Computed values

GeHfRu in Pnma, -1% equibiaxial strain in (100); r2SCAN meta-GGA; volume 16.2 Å³/atom